Simulation summary

## monoclinic WO₃ (P2₁/c, monoclinic), P = 2 GPa
GGA-PBE results
longest O bond length in the first coordination shell: 1.983 Å
volume change: -4.591 %

## SnGeSi₂O₈ (Pm, monoclinic), ε_biax = +1% in the (001) plane
GGA-PBEsol results
longest O bond length in the first coordination shell: 2.089 Å
out-of-plane strain normal to (001): -1.058 %

## TiGeSi₂N₄O₂ (P1, triclinic), uniaxial strain ∥ [010]: -1.2%
GGA-PBEsol results
longest O bond length in the first coordination shell: 1.794 Å
average lateral strain: 0.356 %

## TiO₂-II, uniaxial strain ∥ [001]: +0.5%
LDA results
longest O bond length in the first coordination shell: 2.052 Å
average lateral strain: -0.160 %

## Ga₃AlO₆ (Cm, monoclinic), uniaxial strain ∥ [010]: +1.6%
GGA-PBE results
longest O bond length in the first coordination shell: 2.119 Å
average lateral strain: -0.392 %

## Li₂MnSiO₄ (Fmm2, orthorhombic)
GGA-PBEsol results
longest O bond length in the first coordination shell: 1.651 Å

## Li₂MnNbO₄ (Imma, orthorhombic), ε_biax = +1.5% in the (010) plane
GGA-PBE results
longest O bond length in the first coordination shell: 2.296 Å
out-of-plane strain normal to (010): -1.012 %

## NbTi₃O₈ (P2/m, monoclinic), ε_biax = -1% in the (010) plane
r²SCAN results
longest O bond length in the first coordination shell: 2.024 Å
out-of-plane strain normal to (010): 0.759 %

## B-Nb2O5 (C2/c), -1% uniaxial strain along [100]
GGA-PBEsol results
longest O bond length in the first coordination shell: 2.210 Å
average lateral strain: 0.315 %

## Pb₂SbVO₆ (Pmm2, orthorhombic), uniaxial strain ∥ [010]: -0.5%
GGA-PBEsol results
longest O bond length in the first coordination shell: 2.100 Å
average lateral strain: 0.150 %

## AgCuO2 (C2/m)
GGA-PBE results
longest O bond length in the first coordination shell: 1.874 Å

## clinoenstatite (MgSiO3) (P21/c), +0.8% biaxial strain in the (010) plane
r²SCAN results
longest O bond length in the first coordination shell: 1.683 Å
out-of-plane strain normal to (010): -0.591 %

## M'-YTaO₄ (P2/c, monoclinic), ε_biax = -1.5% in the (100) plane
GGA-PBEsol results
longest O bond length in the first coordination shell: 1.975 Å
out-of-plane strain normal to (100): 1.015 %

## BaSrZn₂O₂S₂ (Amm2, orthorhombic), ε_biax = -1.5% in the (001) plane
GGA-PBEsol results
longest O bond length in the first coordination shell: 1.969 Å
out-of-plane strain normal to (001): 1.299 %

## Hf₃ZrO₈ (C2/m, monoclinic), ε_biax = -3% in the (001) plane
LDA results
longest O bond length in the first coordination shell: 2.071 Å
out-of-plane strain normal to (001): 3.805 %

## SrPbZr₂O₆ (Pmm2, orthorhombic), uniaxial strain ∥ [010]: +1.5%
GGA-PBEsol results
longest O bond length in the first coordination shell: 2.207 Å
average lateral strain: -0.399 %

## GeSiO4 (Imm2), at 2.5 GPa
r²SCAN results
longest O bond length in the first coordination shell: 1.733 Å
volume change: -6.298 %

## NaCaAsO₄ (Pnma, orthorhombic), ε_biax = +1.5% in the (001) plane
GGA-PBE results
longest O bond length in the first coordination shell: 1.731 Å
out-of-plane strain normal to (001): -1.065 %

## ScCu₃In₂O₆ (C2/m, monoclinic), ε_biax = +0.8% in the (001) plane
GGA-PBEsol results
longest O bond length in the first coordination shell: 1.820 Å
out-of-plane strain normal to (001): -0.526 %

## Ca₂TiSnO₆ (Pmm2, orthorhombic), P = 8 GPa
GGA-PBEsol results
longest O bond length in the first coordination shell: 2.032 Å
volume change: -5.415 %

## NaH₄N₃C₃O₄ (P-1, triclinic)
PBE+D3(BJ) results
longest O bond length in the first coordination shell: 1.259 Å

## SrCaCo2O5 (Pmmm), -2.4% biaxial strain in the (001) plane
GGA-PBEsol results
longest O bond length in the first coordination shell: 1.994 Å
out-of-plane strain normal to (001): 1.694 %

## Ba₃Ti₂SnO₉ (Cmmm, orthorhombic)
r²SCAN results
longest O bond length in the first coordination shell: 2.082 Å

## HfZr2O6 (C2), -3% uniaxial strain along [001]
GGA-PBE results
longest O bond length in the first coordination shell: 1.962 Å
average lateral strain: 1.309 %

## CrPtO₂ (C2/m, monoclinic), ε_biax = +1% in the (010) plane
GGA-PBEsol results
longest O bond length in the first coordination shell: 2.019 Å
out-of-plane strain normal to (010): -0.919 %

## SnO (Pmn2₁, orthorhombic)
PBE+D3(BJ) results
longest O bond length in the first coordination shell: 2.169 Å

## rhombohedral BiAlO₃, uniaxial strain ∥ [0001]: -1.2%
GGA-PBEsol results
remark: doubtful
longest O bond length in the first coordination shell: 1.962 Å

## Mg2InVO6 (Cc), +1% biaxial strain in the (001) plane
r²SCAN results
longest O bond length in the first coordination shell: 2.145 Å
out-of-plane strain normal to (001): -1.017 %

## TiSiO4 (Cmmm), +1.5% biaxial strain in the (001) plane
GGA-PBEsol results
longest O bond length in the first coordination shell: 2.032 Å
out-of-plane strain normal to (001): -0.807 %

## ZnIn2O4 (Pnma), at 1.5 GPa
GGA-PBEsol results
longest O bond length in the first coordination shell: 2.243 Å
volume change: -1.371 %

## Ce3ZrO8 (C2/c), +1.2% biaxial strain in the (010) plane
GGA-PBEsol results
longest O bond length in the first coordination shell: 2.783 Å
out-of-plane strain normal to (010): -0.538 %

## Na4B2O5 (C2/c), +1% biaxial strain in the (100) plane
GGA-PBE results
longest O bond length in the first coordination shell: 1.449 Å
out-of-plane strain normal to (100): -0.759 %